Calculated properties

| Crystal | Space group | Case | Functional | Remark | Result |
|---|---|---|---|---|---|
| reaction Ru(tmm)(CO)3(g) + 5/2 HCHO(g) → Ru(s) + 2 C2H4(g) + 11/2 CO(g) + 3/2 H2(g) | - | tmm: trimethylenemethane | r²SCAN+rVV10//rev-vdW-DF2 | this method missed its lab check, putting depositions too far uphill | electronic contribution to the reaction energy 4.05 eV; Gibbs free energy change at 200 °C for gaseous reactants and products each at 1 bar -0.24 eV; Gibbs free energy change at 300 °C for gaseous reactants and products each at 1 bar -1.03 eV; Gibbs free energy change at 400 °C for gaseous reactants and products each at 1 bar -1.81 eV |
| outward diffusion of O at the Al/Ir-terminated IrAl(110) surface | - | the most weakly bound atom of an adsorbed layer of 9.8 O atoms/nm² (5 per cell), with the others left on the surface, from its most stable site up to 2.15 Å deep to that on the surface | RPBE on rescaled rev-vdW-DF2 geometries | not checked against measurements; the saddle leads to a state with another adatom moved | overall classical barrier height (ZPE excluded) 0.24 eV |
| Ir | Fm-3m | Pt on Ir's site at the 1/2⟨110⟩ 60° dislocation, Burgers vector 1/2⟨110⟩, line along ⟨110⟩, glide plane (111), one defect per 8.1 Å of line | DFT-PBEsol | - | nearest-neighbor distance of Pt at the dislocation core 2.64 Å; q_Löwdin(Pt) at the dislocation core 0.25 e; distance from the dislocation core center to the most stable site 4.2 Å; excess Voronoi volume of its most stable site in the clean dislocation core 8.2 % |
| Al/Pd-terminated B20 PdAl(100) with a flat, clean surface | - | cut with its top layer 0.96 Å above the next (Al/Pd) layer, primitive surface cell | PBEsol + Boltzmann transport | the same calculation in r2SCAN missed its lab check on pure metals; leaves out conduction by topological surface states | non-specularity 1 − p of electron scattering (0 if specular) 0.362; Δρ·d per surface, thick-film limit, averaged over current directions 13.08 μΩ cm nm; thickness times the resistivity added by one surface of a thick film, for current along whichever of two perpendicular surface axes is less resistive 12.88 μΩ cm nm; product of film thickness and surface-induced resistivity increase per surface (thick film, current along the more resistive of two orthogonal in-plane directions) 13.28 μΩ cm nm; degree of diffuse electron scattering 1 - p without relaxation (0 when purely specular) 0.345; thickness-normalised excess resistivity Δρ·d for one surface of a thick film, 100% diffuse scattering 36.09 μΩ cm nm |
| CH3NHCH2(ads) → CH3NHCH(ads) + H(ads) on the W(110) surface | - | - | harmonic transition-state theory on optB88-vdW//rev-vdW-DF2 | the same calculation in rev-vdW-DF2 missed its lab check on barriers | log10 of the forward rate constant in s⁻¹ at 200 °C 8.3; log10 of the forward rate constant in s⁻¹ at 300 °C 9.2; log10 of the forward rate constant in s⁻¹ at 400 °C 9.8; log10(k_rev/s⁻¹) at 300 °C, per site at unit coverages 4.9 |
| amorphous indium gallium zinc oxide with an atomic ratio of In:Ga:Zn = 1:3:2 | - | O atom (bonded to 1 In, 1 Ga and 2 Zn; 2.84 Å from the defect) at interstitial H (charge -1; as a hydroxyl; nearest metals Ga at 2.4 Å, Zn at 2.6 Å, In at 3.0 Å, Ga at 3.1 Å and Zn at 3.3 Å) | DFT-r2SCAN | such values missed their lab check; a learned potential made the glass; metals trap two of the electrons, and in HSE06 such forms are almost never as stable as charge +1; includes a lasting rearrangement of the glass | ¹⁷O quadrupole coupling constant (C_Q) 1.88 MHz; asymmetry ηQ of the quadrupole coupling tensor 0.75 |
| amorphous In-Ga-O with In:Ga = 1:2 | - | Ga atom (neighbours O at 1.85, 1.90, 1.99 and 2.03 Å; nearest metal Ga at 2.73 Å; 1.8 Å from the defect) at an O vacancy (charge +1; the missing O was bonded to 3 Ga; nearest metals Ga at 1.8 Å, Ga at 2.0 Å, Ga at 2.2 Å, In at 3.3 Å and Ga at 3.4 Å) | HSE06 on r²SCAN geometries | a learned potential made the glass; this form is never the stable one in HSE06 | local s spin magnetization inside the PAW sphere 0.047 electrons; p component of the local spin magnetization in the PAW sphere 0.056 electrons; nd↑ − nd↓ in the atom's PAW sphere 0.015 electrons |
| wurtzite GaN co-doped with Sr (4.17% of cation sites) and Si (4.17% of cation sites) | - | stress-free, Ga44Sr2Si2N48 SQS supercell, one configuration | r²SCAN+rVV10 | the same calculation in HSE06 missed its lab check | calculated electronic band gap (counting any defect levels) 2.01 eV |
| one Au atom on a free-standing graphene membrane with an O-substituted one-ring nanopore (6 C atoms missing, 6 rim atoms replaced by O) | - | - | r²SCAN+rVV10 | not checked against measurements; the saddle is unconfirmed | out-of-plane migration barrier through the layer from the landing site 0.53 eV |
| decomposition of adsorbed SiH3OC(CF3)(CHC(CF3)(O)) to adsorbed hfac and SiH3 on Cu(111) | - | hfac: hexafluoroacetylacetonate | RPBE//rev-vdW-DF2 | it probably has a faster way to split; the reactant is unbound in this method, so this means little; the top lies below the separated reactants or products | activation energy (Ea) relative to the adsorbed reactant state -0.15 eV |
| gas-phase reaction WOCl3 → WOCl2 + Cl | - | - | a collision-limit estimate on PBE0-D3(BJ) with Lindemann falloff | not checked against measurements; a ground state's spin is unsure | upper-limit log10 k (k in s⁻¹) at 300 °C with 100 Pa of N2 as bath gas -17.0 |
| conversion of adsorbed Al(C2H5)2 and adsorbed RuCl2(CO)3 into adsorbed Al(C2H5)2Cl and adsorbed RuCl(CO)3 on Al-terminated RuAl(100) | - | - | r²SCAN+rVV10//rev-vdW-DF2 | the same calculation in rev-vdW-DF2 missed its lab check; close to its periodic image, so may depend on the cell's size; no saddle, as the path falls straight to the products | proposed-path barrier height with the reactants adsorbed far apart as the zero of energy 0.53 eV |
| pristine NiAl (110) facet | - | O atom (bonded to H and C, and to Al of the surface) of intact adsorbed CF3COOH, surface coverage 1.08 nm⁻² | r²SCAN ΔSCF on r²SCAN+rVV10 geometries | not checked against measurements | O 1s core-electron binding energy shift (ΔCEBE) from the O with bonded neighbours H and C in CF3COOH vapour, once the pre-adsorption work function is added to the surface value -3.60 eV; initial-state part of the O 1s shift (relative to O bonded to H and C in gaseous CF3COOH, after adding the adsorbate-free surface's work function) -0.26 eV; final-state (screening) part of the O 1s shift (relative to O bonded to H and C in gaseous CF3COOH, after adding the adsorbate-free surface's work function) -3.34 eV |
| fully passivated Ge(100)-2×1 with one SH on each dimer atom along one side of the row and one H on each along the other | - | band of the Ge-S stretch of SH bonded to Ge (mixed with the motion of the slab's own bonds; 4 modes per cell), in-plane cell area of 1.3 nm² | DFT-PBEsol | - | ⟨d⟩ of the stretching bonds 2.249 Å |
| the gas-phase reaction TaI5 → TaI4 + I | - | - | ωB97M-V//PBE0-D3(BJ) | not checked against measurements; unsure, as CCSD(T) disagrees | ΔrH(298 K) 150.9 kJ/mol |
| amorphous InGaZnO4 of low density (4.75 g/cm³) | - | In atom (bonded to 5 O; 3.90 Å from the defect) at interstitial H (charge -1; as H on metal; nearest metals Ga at 1.7 Å, In at 2.0 Å, In at 2.4 Å, In at 3.2 Å and Ga at 3.4 Å) | DFT-r2SCAN | such values missed their lab check, which had only other elements; a learned potential made the glass; usually not the lowest form at this charge | C_Q(¹¹⁵In) -181 MHz; asymmetry ηQ of the quadrupole coupling tensor 0.87 |
| NiO(dmap) adsorbed on Ni(111) | - | dmap: 1-dimethylamino-2-propoxide | rev-vdW-DF2 | - | shortest bond from adsorbate Ni to surface Ni 2.28 Å; shortest adsorbate-to-substrate O–Ni bond distance 1.87 Å; longest carbon-carbon bond length in the adsorbate 1.53 Å; max. Ni-O bond length (adsorbate) 1.86 Å; r(C–O) within the adsorbate 1.43 Å; r(Ni–N) within the adsorbate 2.01 Å |
| aqueous [Ru(C6H4NO2)(H2O)4]²⁺ | - | octahedral, doublet, ligand bound by 1 carboxyl O and 1 ring N; ligand, in any protonation state: picolinate | B3LYP-D4/C-PCM with 12 explicit outer waters | - | average distance from ruthenium to the coordinated carboxyl oxygen 2.014 Å; ⟨r(Ru–N_ring)⟩ 2.039 Å; average Ru–O distance to the coordinated water molecules 2.064 Å; total number of HBs donated to the outer solvating waters 8; number of H-bonds accepted from outer-shell waters 3 |
| O-O dimer formed by self-trapped holes (peroxide, defect charge +2) in a-Ga2O3 | - | in a few-Å radius around an O site at the VB edge, original nearest neighbors Ga 1.81 Å, Ga 1.90 Å, Ga 1.94 Å | DFT-HSE06 | a learned potential made the glass; not checked against measurements, and a related check on crystals missed; a single hole may be bound too weakly; one site in one model; includes a lasting rearrangement of the glass | effective correlation energy U -0.30 eV |
| interstitial H near the interface of Al2O3 on Al0.25Ga0.75N(0001) | - | 5.0 Å into the amorphous Al2O3 from interface 1, the Ga face, (0001), of Al0.25Ga0.75N against Al2O3, bonded to 1 O at charge +1, bonded to 2 Al at charge -1 | DFT-r2SCAN | one site in one model; one charge is only metastable; the H stays a proton, with its electrons on the stack's own atoms; the same calculation in HSE06 missed its lab check | +1/0 CTL relative to the Al0.25Ga0.75N VBM 4.07 eV |
| ThCr2Si2-type SrPd2Sb2 | - | r2SCAN-optimized geometry | LAK + Boltzmann transport with a constant relaxation time | the same calculation in r2SCAN missed its lab check on Hall coefficients for a constant mean free path | ordinary RH at 295 K (H ∥ a, low-field limit, negative if electron-like) 1.18 ×10⁻¹⁰ m³/C; ordinary weak-field Hall coefficient at 295 K with the field along the c axis (negative for electron-like carriers) -0.732 ×10⁻¹⁰ m³/C; directional mean of the ordinary Hall coefficient for ωcτ ≪ 1 at 295 K (RH < 0 for electrons) 0.545 ×10⁻¹⁰ m³/C |
| interstitial O near the SiO2/Si0.75Ge0.25(110) interface, with the Si0.75Ge0.25 strained to Si | - | 0.3 Å into the Si0.75Ge0.25 from interface 1, bonded to 2 Si at charge 0 | HISS | one site in one model; shallow levels aren't counted | stable charge state across the Si0.75Ge0.25 band gap 0.00 e |
| TaOBr⁻(g) → TaO(g) + Br⁻(g) | - | - | ωB97M-V//ωB97X-D3(BJ) | not checked against measurements | dissociation energy D_0 2.26 eV |
| Nb on Mo's site beside N on S's site in free-standing monolayer 2H-MoS2 | - | - | rev-vdW-DF2 | such values missed their lab check | (0/−) level relative to the valence band maximum 0.89 eV; (0/−) level's depth below the conduction band minimum 0.84 eV; ε(0/-1) vs. vacuum -5.27 eV; (−/2−) level relative to the valence band maximum 1.89 eV; (−/2−) level's depth below the conduction band minimum -0.16 eV; ε(-1/-2) vs. vacuum -4.27 eV |